LAK ΔSCF on r²SCAN geometries run on amorphous InZnO_x (In/Zn = 1/2), Zn atom (neighbours O at 1.94, 2.03, 2.08, 2.11 and 2.16 Å; nearest metal Zn at 2.68 Å; 2.79 Å from the defect) at interstitial H (charge +1; as a hydroxyl; nearest metals Zn at 2.2 Å, In at 2.5 Å, In at 2.7 Å, Zn at 2.8 Å and Zn at 2.9 Å) (remark: not checked against measurements; a learned potential made the glass; without the cell's charged background, about 0.2 eV higher per unit of positive charge) finished: Zn 2p core-level binding energy shift relative to the Zn average in the defect-free film = 0.00 eV
RPBE//rev-vdW-DF2 run on H₂O on Rh(211) with 1.7 hfac nm⁻² preadsorbed, 1.78 nm² cell, hfac: hexafluoroacetylacetonate (remark: the same calculation in rev-vdW-DF2 missed its lab check on clean surfaces; the layer rearranges into a lower form than its reference; the search may have missed a lower arrangement of the layer; the clean surface's cell may differ in width) finished: ΔΔE_ads vs. clean surface (positive = weaker binding) = -0.29 eV
r²SCAN+rVV10 run on wurtzite Al₀.₈₆B₀.₁₄N(0001) film sandwiched between two W(111) electrodes under short-circuit boundary conditions, 8 cation planes thick, ordered alloy with zigzag chains of the rarer cation, bcc W strained to fit the film, abrupt single-domain model, at the interface that the polarization points toward (remark: not checked against measurements; the film reconstructed here) finished: d_int (last cation plane of the film to first plane of the electrode) = 2.03 angstrom, first-layer buckling of the electrode = 0.23 angstrom, net Bader charge on the half of the electrode adjacent to the interface = -3.80 e/nm², average atoms-in-molecules (AIM) charge q(N) of the film's outermost nitrogen = -2.34 e, largest outward offset of the film's N from its terminal cation layer = -0.06 angstrom
HSE06 (relaxed in HSE06) run on Cl on O's site in amorphous In-Ga-Zn oxide (In:Ga:Zn = 5:1:3), at an O site originally bonded to Ga at 1.88 Å, In at 2.16 Å, In at 2.18 Å, In at 2.23 Å (remark: a learned potential made the glass; not checked against measurements; one site in one model) finished: Fermi level, counted upwards from the conduction band minimum, at which the ion takes two electrons and parts into a neutral O vacancy and a distant ion (charge +1) = 0.42 eV